Calculations on the formation of SiI* and iPr-amd* from SiIN(C(CH₃)(NCH(CH₃)₂))(CH(CH₃)₂)* on the NiSi(111) surface terminated by Ni and Si atoms (iPr-amd: N,N'-diisopropylacetamidinate) with optB88-vdW//rev-vdW-DF2 (remark: the same calculation in rev-vdW-DF2 missed its lab check; the surface itself rearranges; the saddle has no imaginary mode on a rigid slab; the saddle is mainly another motion than the bond's breaking) yield an activation barrier relative to the adsorbed reactant of 0.26 eV.
With rev-vdW-DF2, we obtain for the reaction Rh(CH2CHCH2)* → Rh* + CH2CHCH2* on Rh(111) precovered with 11.9 O per nm² (1.01 nm² cell) (remark: this method missed its lab check on clean surfaces' barriers; the layer rearranges into a higher form than its reference, and a lower one may exist; the barrier may be too high, as the path starts above the reactants' lowest state) an activation barrier relative to the adsorbed reactant of 2.34 eV and a reverse barrier referenced to the products adsorbed separately of 1.56 eV.
Calculations on the elementary step Ru(C₂H₅)(CO)* + * → Ru(CO)* + C₂H₅* on Ru(101̄5) with r2SCAN+rVV10//rev-vdW-DF2 (remark: the same calculation in rev-vdW-DF2 missed its lab check) yield an activation barrier relative to the adsorbed reactant of 0.34 eV.
With RPBE//rev-vdW-DF2, we obtain for H loss from CH₃OH* to give CH₂OH* and H* on the Si-terminated (101̄1) facet of hexagonal-phase MoSi₂ an activation barrier relative to the adsorbed reactant of 1.58 eV and an apparent activation barrier, referenced to the gas-phase reactant of 1.54 eV.
With optB88-vdW//rev-vdW-DF2, we obtain for the reaction BO* → B* + O* on Ir(211) (remark: the same calculation in rev-vdW-DF2 missed its lab check; the barrier may be too low, as DFT didn't follow the whole path) an activation barrier relative to the adsorbed reactant of 1.54 eV.
With RPBE//rev-vdW-DF2, we obtain for CNH₂* dissociation to CNH* + H* on the CoAl(110) surface exposing both Al and Co an activation barrier relative to the adsorbed reactant of 1.55 eV.
With rev-vdW-DF2, we obtain for the reaction NHNH* → 2 NH* on N-terminated ε-TaN(10-11) (remark: this method missed its lab check) an activation barrier relative to the adsorbed reactant of 0.92 eV and an apparent activation barrier, referenced to the gas-phase reactant of -3.63 eV.
Calculations on SiI₃OC(CH₃)(CHC(CH₃)(O))* → acac* + SiI₃* on Co/Si-terminated CoSi(100) (acac: acetylacetonate) with rev-vdW-DF2 (remark: this method missed its lab check; a lower, chelated state may have been missed; only an estimate, as no saddle converged; further bonds break past the saddle) yield an activation barrier relative to the adsorbed reactant of 0.61 eV.
With rev-vdW-DF2, we obtain for the reaction Al(MeCp)I2* → AlI2* + (MeCp)* on Al/Sc-terminated Al3Sc(111) (remark: this method missed its lab check) an activation barrier relative to the adsorbed reactant of 0.20 eV and an apparent activation barrier, referenced to the gas-phase reactant of -2.28 eV.
Calculations on the surface reaction cyclo[C(CH₂CH₃)(SiH)CHCHCHCH](ads) → EtCp(ads) + SiH(ads) on Ni-terminated δ-Ni₂Si(100) (b < a < c setting) with rev-vdW-DF2 (remark: this method missed its lab check) yield an activation barrier relative to the adsorbed reactant of 0.69 eV.
With rev-vdW-DF2, we obtain for the reaction SiCl2SiCl3* → SiCl3* + SiCl2* on Si-terminated TaSi2(10-12) (remark: this method missed its lab check) an activation barrier relative to the adsorbed reactant of 0.56 eV.
With r2SCAN+rVV10//rev-vdW-DF2, we obtain for the elementary step Mo(C₆H₆)(CO)₂* + * → Mo(C₆H₆)(CO)* + CO* on Mo(110) (remark: the same calculation in rev-vdW-DF2 missed its lab check; the saddle has no imaginary mode on a rigid slab; the barrier may be too low, as DFT didn't follow the whole path) an activation barrier relative to the adsorbed reactant of 0.63 eV.
Calculations on CH₃NCH* → CH₂NCH* + H* on the Al-terminated θ-CuAl₂(001) surface with rev-vdW-DF2 (remark: this method missed its lab check) yield an activation barrier relative to the adsorbed reactant of 0.90 eV.
With RPBE//rev-vdW-DF2, we obtain for the reaction SiHOC(CH3)(CHC(CH3)(O))* → acac* + SiH* on Si-terminated NiSi2(111) (acac: acetylacetonate) an activation barrier relative to the adsorbed reactant of 1.19 eV.
With optB88-vdW//rev-vdW-DF2, we obtain for Mo(HF)(NH)F* → Mo(NH)F* + HF* on the Mo/N-terminated β-Mo₂N(001) surface (remark: the same calculation in rev-vdW-DF2 missed its lab check) an activation barrier relative to the adsorbed reactant of 0.22 eV.
Calculations on the surface reaction CH₃NH_ads → CH₂NH_ads + H_ads on single-crystal Ni(111) with optB88-vdW//rev-vdW-DF2 (remark: the same calculation in rev-vdW-DF2 missed its lab check) yield an activation barrier relative to the adsorbed reactant of 0.79 eV.
With r2SCAN+rVV10//rev-vdW-DF2, we obtain for Ta(CO)₄* → Ta(CO)₃* + CO* on Al-terminated Al₃Ta(110) (remark: the same calculation in rev-vdW-DF2 missed its lab check) an activation barrier relative to the adsorbed reactant of 0.59 eV.
With rev-vdW-DF2, we obtain for scission of surface-bound CH₃C(CH)CH into surface-bound CH₃CCH and CH on the Al/Ni termination of NiAl(110) (remark: this method missed its lab check) an activation barrier relative to the adsorbed reactant of 1.00 eV.
Calculations on the reaction CH3CH2CH3* → CH3CH2CH2* + H* on Si-terminated TiSi(210) (axes b < c < a) with RPBE//rev-vdW-DF2 (remark: the reactant is unbound in this method, so this means little) yield an activation barrier relative to the adsorbed reactant of 1.34 eV.
Calculations on the surface reaction SiCl₃CH₃_ads → SiCl₂CH₃_ads + Cl_ads on single-crystal Cu(111) with r2SCAN+rVV10//rev-vdW-DF2 (remark: the same calculation in rev-vdW-DF2 missed its lab check) yield an activation barrier relative to the adsorbed reactant of 0.79 eV and an apparent activation barrier, referenced to the gas-phase reactant of 0.25 eV.
With RPBE//rev-vdW-DF2, we obtain for the reaction TiBr3* → TiBr2* + Br* on Si-terminated C49-TiSi2(021) (axes a < c < b) (remark: the surface itself rearranges) an activation barrier relative to the adsorbed reactant of 0.17 eV.
With RPBE//rev-vdW-DF2, we obtain for the reaction cyclo[CH2CH2CH2CH2CH]* → cyclo[CH2CH2CH2CHCH]* + H* on Al-terminated γ-TiAl(110) an activation barrier relative to the adsorbed reactant of 0.99 eV.
Calculations on Ti(NH)Cl₄* dissociation to Ti(NH)Cl₃* + Cl* on the TiN(100) surface exposing both N and Ti with RPBE//rev-vdW-DF2 yield an activation barrier relative to the adsorbed reactant of 0.45 eV.
Calculations on surface decomposition of SiClI* to SiCl* + I* on the Si termination of CoSi₂(111) with rev-vdW-DF2 (remark: this method missed its lab check; the saddle has no imaginary mode on a rigid slab) yield an activation barrier relative to the adsorbed reactant of 0.24 eV.
With r2SCAN+rVV10//rev-vdW-DF2, we obtain for H–I bond scission of HI* to H* + I* over the Al/Rh termination of RhAl(110) (remark: the same calculation in rev-vdW-DF2 missed its lab check; the saddle is mainly another motion than the bond's breaking) an activation barrier relative to the adsorbed reactant of 0.01 eV and an apparent activation barrier, referenced to the gas-phase reactant of -0.75 eV.
Calculations on SiF₂I₂_ads → SiF₂I_ads + I_ads on silicon-terminated tetragonal WSi₂(112) with optB88-vdW//rev-vdW-DF2 (remark: the same calculation in rev-vdW-DF2 missed its lab check) yield an activation barrier relative to the adsorbed reactant of 0.19 eV and an apparent activation barrier, referenced to the gas-phase reactant of -0.47 eV.
Calculations on the reaction Al(N(CH3)2)2* → Al(N(CH3)2)* + N(CH3)2* on Al-terminated Al3Ti(110) with optB88-vdW//rev-vdW-DF2 (remark: the same calculation in rev-vdW-DF2 missed its lab check) yield an activation barrier relative to the adsorbed reactant of 1.17 eV.
Calculations on cyclo[CH(SiI₂)CHCHCHCH]* → Cp(ads) + SiI₂* on the Si-terminated (110) surface of Mo₃Si with r2SCAN+rVV10//rev-vdW-DF2 (remark: the same calculation in rev-vdW-DF2 missed its lab check; the barrier may be too low, as DFT didn't follow the whole path; the barrier may be far too high, as the path may not begin at the reactant's lowest pose) yield an activation barrier relative to the adsorbed reactant of 1.12 eV.